Computed values

Calculations on CH3CH* on Al-terminated RuAl(100) with RPBE//rev-vdW-DF2 (remark: the same calculation in rev-vdW-DF2 missed its lab check) yield a formation energy (against CH4(g) and H2(g)) of 2.28 eV.

Calculations on the elementary step SiF3I* → SiF3* + I* on Si-terminated MoSi2(10-11) (hexagonal phase) with harmonic transition-state theory on optB88-vdW//rev-vdW-DF2 (remark: the same calculation in rev-vdW-DF2 missed its lab check on barriers) yield a log10 of the forward rate constant in s⁻¹ (200 °C) of 7.8, a log10 of the forward rate constant in s⁻¹ (300 °C) of 8.6, a log10 of the forward rate constant in s⁻¹ (400 °C) of 9.1 and a log10 of the reaction probability per collision from the gas (300 °C) of -4.1.

Calculations on the aqueous cleavage of the B-O bond of B(OH)2-OSi(OH)3 (a cluster model of borosilicate glass) by NH3 (3 further explicit waters, etchant at 1 mol/L, associative path) with ωB97M-V/C-PCM//B3LYP-D4 (remark: this method missed its lab check) yield a Gibbs energy of the product complex relative to the separated reactants (25 °C) of 18.1 kJ/mol.

Calculations on Ge in place of one Ru atom 0.7 Å below the Ru(10-10) surface (Ge relaxes off the site) with r2SCAN+rVV10 on rescaled rev-vdW-DF2 geometries (remark: the same calculation in rev-vdW-DF2 missed its lab check on pure metals) yield a substitution energy (Ge taken from solid Ge, Ru returned to solid Ru) of -1.35 eV and a segregation energy (from the like site 4.6 Å deep, negative if this site is favored) of -1.60 eV.

With ωB97M-V/SMD//B3LYP-D4, we obtain for the aqueous cleavage of the W-O bond of WO2(OH)-OWO2OH (a cluster model of WO3) by H2SO4 (3 further explicit waters, etchant at 1 mol/L, its parts already together, a path on which the metal first binds the new group) (remark: this method missed its lab check; includes the metal's uptake of water; the metal may hold too few waters; forms with a further bridge, which can be much lower, were left out) an electronic energy of the reactant complex relative to the separated reactants of -77.9 kJ/mol, an electronic energy of the first transition state relative to the separated reactants (W-O forms) of -64.3 kJ/mol, an electronic energy of the first intermediate relative to the separated reactants (with the bond whole and a new group other than water on the metal) of -110.6 kJ/mol, an electronic energy of the second transition state relative to the separated reactants (W-O forms) of -75.9 kJ/mol, an electronic energy of the second intermediate relative to the separated reactants (with the bond whole and a new group other than water on the metal) of -92.1 kJ/mol and an electronic energy of the third transition state relative to the separated reactants (W-O breaks) of -40.7 kJ/mol.

Calculations on an O atom (bonded to 3 Ga; 2.61 Å from the defect) at an O vacancy holding one H (charge -1; as H on metal; the missing O was bonded to 3 Ga; nearest metals Ga at 1.7 Å, Ga at 1.8 Å, Ga at 2.5 Å, Ga at 3.0 Å and Ga at 3.7 Å) in amorphous-phase Ga2O3 with r²SCAN (remark: such values missed their lab check; a learned potential made the glass; metals trap two of the electrons, and in HSE06 such forms are almost never as stable as charge +1; the sign means little, as η is near 1) yield a quadrupole coupling C_Q of ¹⁷O of 2.97 MHz and a field-gradient asymmetry η of 0.96.

With ωB97M-V/SMD//B3LYP-D4, we obtain for water-induced Si–C bond rupture in a low-κ organosilicate modeled as a SiF3-CH3 cluster in aqueous solution (+2 explicit H2O, pure H2O, associative) (remark: this method missed its lab check; the change with temperature is unreliable) a Gibbs energy barrier at 80 °C (largest rise from the reactants or any minimum reached first) of 168.0 kJ/mol, a log10 of the Eyring rate per bond in s⁻¹ (80 °C, in pure water) of -12.0, a Gibbs energy barrier at 160 °C (largest rise from the reactants or any minimum reached first) of 183.1 kJ/mol and a log10 of the Eyring rate per bond in s⁻¹ (160 °C, in pure water) of -9.1.

With r2SCAN+rVV10, we obtain for ethylenediamine adsorbed on α-cristobalite SiO2(101) with 4.9 single silanols per nm² (molecularly adsorbed at 0.61 per nm²) a net Bader charge on the adsorbate of 0.16 e and a vacuum level shift on adsorption of -0.82 eV.

With transition-state theory on rev-vdW-DF2//r2SCAN+rVV10, we obtain for methoxo(methyl)bis(methylcyclopentadienyl)hafnium adsorbed on Si(100)-(2×1), with one H on each dimer atom (1.18 nm² cell, gas at 10 Pa) (remark: not checked against measurements) a log10 of the equilibrium fractional coverage by the intact molecule, ignoring reactions (250 °C) of -9.3.

Calculations on bis(cyclopentadienyl)dihydridomolybdenum adsorbed on hydroxylated ZrO2(-111) in the monoclinic phase, with 4.5 bridging OH/nm² (1.33 nm² supercell, gas pressure 10 Pa) with transition-state theory on optB88-vdW//r2SCAN+rVV10 (remark: not checked against measurements; includes a rearrangement of the surface) yield a log10 of the equilibrium fractional coverage by the intact molecule, ignoring reactions (250 °C) of -4.0.

Calculations on tantalum diffusion along the Σ5 (310)[001] symmetric tilt grain boundary in fcc copper with PBEsol (remark: the same calculation in r2SCAN missed its lab check) yield an activation energy including any defect formation (along [001]) of 1.84 eV, an activation energy including any defect formation (along [1-30]) of 2.18 eV, an activation energy in the easiest direction minus the bulk's of -0.13 eV and an activation energy in the easiest direction minus the bulk's, plus the segregation energy of -1.23 eV.

With r²SCAN, we obtain for Cl substituting for Co at the Σ5 (310)[001] symmetric tilt grain boundary in fluorite CoSi2 (boundary loaded with 1.12 solute atoms per nm²) (remark: a lower structure may exist) a shortest Cl-Si distance of 2.32 Å, a shortest Cl-Co distance of 2.33 Å, a Bader charge of the Cl solute of -0.76 e and an expansion normal to the boundary, relative to the clean one of 0.06 Å.

With CCSD(T)//ωB97X-D3(BJ), we obtain for the dissociative attachment process e + ReBr2 → Br + ReBr⁻ in the gas phase (remark: not checked against measurements) a thermochemical threshold energy at 0 K of 2.04 eV.

Calculations on AlH(CH3)F(ads) → Al(CH3)F(ads) + H(ads) on Al-terminated Al3Ta(110) with r2SCAN+rVV10//rev-vdW-DF2 (remark: this method puts whole depositions too far uphill) yield a reaction energy (each species adsorbed separately) of 0.71 eV.

Calculations on a Zn atom (bonded to 4 O at 1.95 to 2.02 Å) in amorphous mixed oxide of indium, gallium and zinc in the atomic proportions 1:3:2 (quenched structure 1, no defects) with HSE06 on r2SCAN geometries (remark: such values missed their lab check; a learned potential made the glass) yield a quadrupole coupling C_Q of ⁶⁷Zn of 23.9 MHz.

With r²SCAN, we obtain for a Ga atom (neighbours O at 1.83, 1.90 and 1.91 Å; nearest metal Zn at 2.86 Å; 1.88 Å from the defect) with the most spin in its sphere at an O vacancy (charge +1; the missing O was bonded to 1 In and 2 Ga; nearest metals Ga at 1.7 Å, Ga at 1.9 Å, In at 2.6 Å, Ga at 3.1 Å and Zn at 3.4 Å) in amorphous mixed oxide of indium, gallium and zinc in the atomic proportions 2:1:2 (remark: a learned potential made the glass; this form is never the stable one in HSE06) a net s spin on the atom (in its PAW sphere) of 0.058 electrons, a net p spin on the atom (in its PAW sphere) of 0.081 electrons and a net d spin on the atom (in its PAW sphere) of 0.013 electrons.

With PBE0-D3(BJ)/SMD//B3LYP-D4, we obtain for Ga-As bond breaking by H3PO4(aq) in GaAs modeled as a Ga(OH)2(H2O)-AsH2 cluster (microsolvated by 6 extra waters, 1 mol/L etchant, metal binds the entering ligand first) (remark: this method missed its lab check; the metal has fewer neighbors than in many solids, so may react far more easily than its film; the metal may hold too few waters; ωB97M-V's barriers on metals are below measured ones) a Gibbs energy barrier at 25 °C (largest rise from the reactants or any minimum reached first) of 73.5 kJ/mol and a log10 of the Eyring rate per bond in s⁻¹ (25 °C, 1 mol/L of etchant) of -0.1.

With r2SCAN+rVV10, we obtain for a free-standing (101) slab of tetragonal (P42/nmc) ZrO2 with 6 cation layers (indexed on a 3.6 × 3.6 × 5.2 Å cell, bare, doped with 1 Si for Zr per 45 Å² cell, dopants in the middle layers) (remark: not checked against measurements; the k-mesh can miss a band edge) an ionisation energy (face with the higher vacuum level) of 7.20 eV, an ionisation energy (face with the lower vacuum level) of 7.12 eV, an electron affinity (face with the higher vacuum level) of 2.92 eV, an electron affinity (face with the lower vacuum level) of 2.83 eV and a theoretical band gap (counting any surface states) of 4.28 eV.

With CCSD(T)//ωB97X-D3(BJ), we obtain for the gas-phase ion-pair dissociation e⁻ + AlH2 → AlH⁺ + H⁻ + e⁻ (remark: not checked against measurements) a thermochemical threshold energy at 0 K of 9.60 eV.

Calculations on a free-standing (111) slab of polar orthorhombic (Pca21) HfO2 with 8 cation layers (polar c axis, 45 Å² surface cell with 4 H2O adsorbed per face and 1 H⁺ moved from the P+ face to the P− face) with r2SCAN+rVV10 (remark: the same calculation in HSE06 missed its lab check; some molecules are loosely bound and turn easily; sensitive to the arrangement of H; the k-mesh can miss a band edge) yield an ionisation energy (from the bulk band edge, polarization's positive face) of 6.33 eV and an ionisation energy (from the bulk band edge, polarization's negative face) of 5.14 eV.

Calculations on Ca-substituted polar orthorhombic HfO2 with Ca on 3.12% of cation sites and 1.56% of the O sites vacant to compensate it (film orientation (001), biaxial strain -3%, one Hf31CaO63 SQS, switching path: uniform, via tetragonal) with r2SCAN+rVV10 (remark: not checked against measurements) yield a switching barrier of 74.5 meV per formula unit, an energy of the reversed state relative to the start, with the dopants left in place of 24.8 meV per formula unit and a spontaneous polarization (half the charge switched along c) of 58.1 μC/cm².

Calculations on a pair of neutral Be and C atoms in vacuum (lowest-lying state found, measured from the free-atom dissociation limit) with scalar-relativistic LDA (remark: not checked against measurements) yield an interaction energy (0.25 Å apart) of 421.9 eV, an interaction energy (0.3 Å apart) of 280.7 eV, an interaction energy (0.35 Å apart) of 193.1 eV, an interaction energy (0.4 Å apart) of 136.9 eV, an interaction energy (0.45 Å apart) of 100.1 eV and an interaction energy (0.5 Å apart) of 75.33 eV.

With PBEsol ΔSCF on r2SCAN+rVV10 geometries, we obtain for an In atom (in C2H6In; bonded to 2 C, and to 3 Rh of the surface) of the adsorbed product of the step InMe3 → InMe2* + Me* on bare Rh(111) (coverage 1.01 per nm²) (remark: its lab check passed, but had no case like this; its calibration, in a metal, may not carry over; the product may have lower forms) a core-level In 3d5/2 binding energy (from the Fermi level, calibrated to one measured line) of 443.35 eV.

With ωB97X-D3(BJ), we obtain for gaseous AsH2(CF3)⁻ (doublet, anion of: (trifluoromethyl)arsine) (remark: the ion is at best metastable) a As-H distance (center to ligand) of 1.521 Å, a As-C distance of 2.621 Å, a C-As-H angle of 82 degrees and a H-As-H angle of 93 degrees.